First-principles data

1. non-crystalline InGaZnO4 bearing 6.9 surface OH groups per nm², reaction O-H* + GaCl3 → O-GaCl2* + HCl (first ligand exchange), 1.16 nm² cell: r2SCAN+rVV10 (remark: one patch of a glass that a learned potential made) equilibrium length of the product's newly created Ga-O bond 1.86 Å